Crystal; System; Functional; Remark; Result
2H-WSe2 (P63/mmc) with V on 12.5% of the W sites (2.0×10²¹ cm⁻³); bulk layered crystal, periodic array of neutral dopants, at the undoped r2SCAN+rVV10 lattice, no spin-orbit coupling; r2SCAN on r2SCAN+rVV10 geometries; the same calculation in HSE06 missed its lab check; "optical effective mass along c of the undoped host in the rigid-band approximation at the same hole concentration 1.45 m0; rigid-band in-plane (⊥ c) optical effective mass of the undoped host at the same hole density 0.760 m0"
CdSe:Al (wurtzite, P6₃mc) with Al replacing 1.39% of the Cd atoms (2.4×10²⁰ cm⁻³); periodically arranged neutral impurities, cell dimensions from r2SCAN+rVV10 for the undoped crystal, no spin-orbit interaction; TASK on r2SCAN geometries; the same calculation in HSE06 missed its lab check; "cc component of the optical mass tensor for undoped host bands rigidly filled to the same electron density 0.252 m0; rigid-band optical mass m*_opt perpendicular to c of the undoped crystal at matched electron density 0.288 m0"
InAlP2 (P-4m2) with Zn on 12.5% of the In sites (1.4×10²¹ cm⁻³); ordered alloy, periodic array of neutral dopants, at the undoped r2SCAN lattice, no spin-orbit coupling; HSE06 on r2SCAN geometries; this method missed its lab check; "optical effective mass along c of the undoped host in the rigid-band approximation at the same hole concentration 0.690 m0; rigid-band in-plane (⊥ c) optical effective mass of the undoped host at the same hole density 0.656 m0"
tellurium-doped P6₃mc InN with 2.78% substitution on the nitrogen sublattice (8.9×10²⁰ dopant atoms/cm³); neutral dopants in a periodic supercell, undoped r2SCAN lattice parameters, without SOC; DFT-r2SCAN; the same calculation in HSE06 missed its lab check; "cc component of the optical mass tensor for undoped host bands rigidly filled to the same electron density 0.402 m0; rigid-band optical mass m*_opt perpendicular to c of the undoped crystal at matched electron density 0.440 m0"
anatase TiO2 (I41/amd) with F on 0.781% of the O sites (4.6×10²⁰ cm⁻³); periodic array of neutral dopants, at the undoped r2SCAN lattice, no spin-orbit coupling; TASK on r2SCAN geometries; the same calculation in HSE06 missed its lab check; "cc component of the optical mass tensor for undoped host bands rigidly filled to the same electron density 5.26 m0; rigid-band optical mass m*_opt perpendicular to c of the undoped crystal at matched electron density 0.570 m0"
P-4m2 phase of GaAlAs₂ with beryllium substituted for 6.25% of its gallium atoms (6.8×10²⁰ dopants per cm³); ordered alloy, periodically repeated neutral dopants, lattice constants fixed at the undoped r2SCAN values, no SOC; DFT-r2SCAN; the same calculation in HSE06 missed its lab check; "optical effective mass along c of the undoped host in the rigid-band approximation at the same hole concentration 0.482 m0; rigid-band in-plane (⊥ c) optical effective mass of the undoped host at the same hole density 0.485 m0"
P-4m2 phase of Si₃Ge with indium substituted for 3.12% of its germanium atoms (3.8×10²⁰ dopants per cm³); ordered alloy, periodically repeated neutral dopants, lattice constants fixed at the undoped r2SCAN values, no SOC; LAK on r2SCAN geometries; the same calculation in HSE06 missed its lab check; "optical effective mass along c of the undoped host in the rigid-band approximation at the same hole concentration 0.338 m0; rigid-band in-plane (⊥ c) optical effective mass of the undoped host at the same hole density 0.341 m0"
α-Ga₂O₃:Cl (R-3c) with 1.04% of O replaced by Cl (6.5 × 10^20 cm^-3); neutral dopants in a periodic supercell, undoped r2SCAN lattice parameters, without SOC; LAK on r2SCAN geometries; the same calculation in HSE06 missed its lab check; "cc component of the optical mass tensor for undoped host bands rigidly filled to the same electron density 0.389 m0; rigid-band optical mass m*_opt perpendicular to c of the undoped crystal at matched electron density 0.371 m0"